[SevenNet-l3i5 (machine-learned potential)] TiNbRu4Al2 [R-3m, No. 166]: average volume per atom = 15 A^3/atom
[DFT (PBE)] Sn3SiGe4 [Amm2]: average volume per atom = 22 A^3/atom